A neutral interstitial Cu atom in BiOsBaO6 [P312] (27-site supercell) was studied in HISS, where its total spin moment per cell equals 4 μ_B and its maximum atom-resolved spin moment equals 0.974 μ_B.
Within DFT (r2SCAN), Cu substituting for Co in Fe2CoGe [F-43m] (25% Cu) is found to have a density of states N(E) averaged over approximately EF ± 0.4 eV of 0.464 states/eV per atom, a spin polarisation near the Fermi level of -17.49 %, a total spin moment per cell of 22.05 μ_B and a maximum atom-resolved spin moment of 2.802 μ_B.
Au2LaCa2(100) surface [P4/mbm] (11.8 Å slab) was studied in DFT (PBEsol), where its γ_surf equals 0.89 J/m2.
Within LAK, PoGa2Se4 [I4/m] is found to have a reciprocal of the direction-averaged inverse hole effective mass of 0.836 m0.
Within r2SCAN+D3(BJ), V substituting for Hf (next to 4 S, 1 Se and 1 Te) in Hf5S6Se2Te2 [Cm] (1 in 10) is found to have an a of 22.69 angstrom, a b-axis length of 3.646 angstrom, a c of 9.266 angstrom, an average distance from the dopant site to its 6 nearest neighbors of 2.559 angstrom and a relative change in volume per atom of -1.451 %.
Mo3ZrC2N2(010) surface [C2/m] (4.4 Å slab) was studied in r2SCAN+SOC, where its density of states N(E) averaged over approximately EF ± 0.2 eV equals 0.434 states/eV per atom.
A Zr-on-vanadium substitution in VTiCl6 [C2/m] (1 of 4 replaced) was studied in r2SCAN+D3(BJ), where its substitutional energy equals -2.08 eV.
PtSbSe [P3m1] was studied in DFT (r2SCAN), where its density of states N(E) averaged over approximately EF ± 0.2 eV equals 0.412 states/eV per atom and its Fermi velocity averaged over the Fermi surface equals 7.244 10⁵ m/s.
Ti2ScCa3O9 [P-3m1] was studied in DFT (r2SCAN), where its density equals 3.703 g/cc, its mean nearest-neighbor separation equals 2.059 angstrom, its a equals 5.526 angstrom, its c equals 6.868 angstrom and its mean interatomic distance between calcium and its 12 nearest neighbouring atoms equals 2.780 angstrom.
Within DFT (r2SCAN), Cs2Cu2SSe [Amm2] is found to have a formation energy of -0.89 eV per atom.
AlGa4P5 [R3m] was studied in HSEsol, where its theoretical direct gap Eg,dir equals 2.613 eV.
An ultrathin sheet of ReLi2Br6 [P-31m] (1-layer) was studied in HISS (remark: not the ground state), where its theoretical electronic band gap equals 3.65 eV.
Within DFT (r2SCAN), a neutral S interstitial in Hf2ZrNbS8 [Pm] (24-atom cell) is found to have a density of states N(E) averaged over approximately EF ± 0.4 eV of 0.142 states/eV per atom.
Within DFT-LDA, SrLi2Se2 [P-3m1] is found to have a theoretical direct gap Eg,dir of 2.917 eV.
Al3RhMg3Si2(10-10) surface [P-62m] (17.4 Å slab) was studied in hybrid DFT (HSE06) (remark: doubtful: it includes the strain energy of another functional's geometry), where its γ_surf equals 1.00 J/m2.
Co2HfP2 [P-3m1] was studied in PET-OMat-S (machine-learned potential), where its single-crystal elastic constant C44 equals 98.41 GPa, its ν (Hill average) equals 0.312, its longitudinal wave velocity of the polycrystalline aggregate equals 5.700 km s⁻¹, its shear sound speed (polycrystalline) equals 2.977 km s⁻¹ and its θD from the mean sound velocity equals 412.4 K.
Within DFT (PBEsol), Mo5Ta4Ti [P4/mmm] is found to have a single-crystal elastic constant C33 of 345.6 GPa, a single-crystal elastic constant C44 of 44.73 GPa, a ν (Hill average) of 0.374, a longitudinal wave velocity of the polycrystalline aggregate of 4.960 km s⁻¹, a shear sound speed (polycrystalline) of 2.226 km s⁻¹ and a θD from the mean sound velocity of 295.9 K.
A neutral Ta-on-vanadium antisite defect in VNb4TaC3 [P3m1] (36-site supercell, all Δμ = 0 relative to the elemental phases) was studied in r2SCAN+SOC (remark: doubtful: it includes the strain energy of another functional's geometry), where its E_form equals -0.40 eV.
Within DFT-LDA, a neutral Te vacancy (site 2 of 4) in Mo3TiTe8 [Cm] (24-site supercell, all Δμ = 0 relative to the elemental phases) (remark: doubtful: it includes the strain energy of another functional's geometry) is found to have an E_form of 3.33 eV.
V2CaO5 [Pmmn] was studied in DD-RSH-CAM, where its theoretical energy separation between the highest filled and lowest empty states equals 5.142 eV and its maximum atom-resolved spin moment equals 0.825 μ_B.
Sc3GaN4 [Pmmm] was studied in hybrid DFT (HSE06), where its theoretical maximum gap around the Fermi energy equals 1.474 eV and its theoretical energy separation between the highest filled and lowest empty states equals 1.474 eV.
Within DFT (r2SCAN), a neutral Co vacancy (next to 4 Co, 4 Ir and 4 Ru) in Co3IrRu3Ta [P-4m2] (32-site supercell) is found to have an average outward displacement of the defect's nearest neighbors of -0.018 angstrom and a max. displacement of host atoms of 0.093 angstrom.
Within DFT (PBEsol), a neutral Au-on-Mg antisite in Mg2Au3Ag4 [C2/m] (36-atom cell, from the pure elements) is found to have an E_form of 1.05 eV.
Within HISS, TaInO3(110) surface [C2/m] (12.5 Å slab) (remark: doubtful: it includes the strain energy of another functional's geometry) is found to have a γ_surf of 0.56 J/m2.
Within DFT-LDA, a slab model of the (001) surface of Sn3Pd4Mg2 (~9 Å slab cut parallel to the {0001} planes of the hexagonal parent structure) is found to have a workfunction of 4.86 eV.
InAlGa2Cu4Co4Ti4 [I-42m] was studied in DFT-LDA, where its density of states N(E) averaged over approximately EF ± 0.4 eV equals 0.793 states/eV per atom.
GaLa5Se4(100) surface [I4/m] (9.6 Å slab) was studied in HISS, where its theoretical electronic band gap equals 0.00 eV.
Bi substituting for Te in NaInSeTe [Cc] (1 in 8) was studied in DFT (r2SCAN), where its total spin moment per cell equals 0.998 μ_B and its maximum atom-resolved spin moment equals 0.341 μ_B.
A neutral B-on-N antisite defect in Ti2BN [Cmcm] (32-site supercell) was studied in hybrid DFT (HSE06), where its density of states N(E) averaged over approximately EF ± 0.4 eV equals 0.250 states/eV per atom.
Within DFT (r2SCAN), Sn2ZnNiPt2La3(010) surface [Amm2] (12.9 Å slab) is found to have a workfunction of 2.60 eV.
A Mg-on-Ti substitution (site 2 of 2) in GaZnCo2Ir2Ti2 [P-4m2] (1 of 8 replaced) was studied in DFT (r2SCAN), where its density of states N(E) averaged over approximately EF ± 0.4 eV equals 0.394 states/eV per atom, its spin polarisation near the Fermi level equals 22.18 %, its total spin moment per cell equals 3.468 μ_B and its maximum atom-resolved spin moment equals 1.012 μ_B.
Within DFT (r2SCAN), Pd3Mg2As2(100) surface [C2/m] (9.5 Å slab) is found to have a mean nearest-neighbor separation of 2.589 angstrom, a height difference between the highest and lowest nuclei in the film of 8.062 angstrom and a shortest nearest-neighbor distance of 2.470 angstrom.